Calculated properties

TlGaF6 (R-3), Al substituting for Ga, 1 in 4 / PBEsol+D3(BJ) (remark: doubtful: it includes the strain energy of another functional's geometry) / substitution energy -3.60 eV
Ba2Mg4Sn3Ge (P-4m2), neutral Sn vacancy (4-fold site), 30-atom cell / r2SCAN / mean outward shift of the defect site's first shell of neighbours -0.222 Å / largest shift of a host atom 0.236 Å
triclinic Ga<sub>8</sub>Te<sub>3</sub>SeS<sub>4</sub> (P1, triclinic), neutral interstitial gallium, relative to the pure elements, supercell of 32 atoms / r²SCAN+D4 / defect formation energy 1.72 eV
GaSF, cadmium at the gallium position in a sheet, 1 in every 12 substituted / r²SCAN+D3(BJ)-ATM / net spin moment of the cell 1 μB / largest spin moment on one atom 0.228 μB
In2Ga3Al3N8 (R3m) / r²SCANh / computed widest gap near the Fermi level 2.821 eV / computed gap between filled and empty levels 2.821 eV
monoclinic W<sub>5</sub>CrB<sub>8</sub> (C2, monoclinic) / MACE-MPA-0 (machine-learned potential) / volume 9.4 Å³/atom
orthorhombic IrNb (Pmma, orthorhombic), copper at the niobium position (site 2 of 2), 1 in every 12 substituted / r²SCAN+SOC / density of states within about 0.4 eV of the Fermi level 0.758 states/eV per atom
monoclinic NbVO<sub>4</sub> (C2/m, monoclinic), (001) slab, film 12.5 angstroms in thickness / HSE06 / surface energy 0.72 J/m2
tetragonal Pd<sub>2</sub>BaP<sub>4</sub> (I4/mmm, tetragonal), (100) slab, film 6.8 angstroms in thickness / HSE06 (remark: doubtful: it includes the strain energy of another functional's geometry) / surface energy 0.48 J/m2
Al3InSe10 (P1) / PET-MAD-S 1.6+D3(BJ) (machine-learned potential) / shear modulus (Hill average) 11.12 GPa / Young's modulus (Hill average) 28.06 GPa / highest zone-centre vibration of the computed cell 452.4 cm⁻¹ / energy of mixing from In2Se5 and Al2Se5 in the Cc structure 8.610 meV/atom / Poisson's ratio (Hill average) 0.262
PdPtTe<sub>3</sub>Se, neutral tellurium vacancy (site 1 of 3) in a sheet, 24-atom host supercell / HSE06 (remark: doubtful) / work function 5.52 eV
monoclinic Hf<sub>2</sub>MgS<sub>4</sub> (C2/m, monoclinic), (001) slab, film 11.0 angstroms in thickness / mBEEF (remark: doubtful) / density of states within about 0.2 eV of the Fermi level 0.379 states/eV per atom
monoclinic Nb<sub>3</sub>Ti<sub>2</sub>N<sub>5</sub> (C2/m, monoclinic) / r2SCAN / volume 10.2 Å³/atom
cubic InTi<sub>3</sub>N (Pm-3m, cubic), rhodium at the titanium position, 1 in every 24 substituted / PBEsol / substitution energy 1.13 eV
monoclinic ZnMg<sub>2</sub>O<sub>3</sub> (C2/c, monoclinic) / PBEsol / energy of formation -2.35 eV/atom
YScCS (R3m), (11-20) surface, 5.3 Å film / r²SCAN+D3(BJ)-ATM / surface energy 2.06 J/m2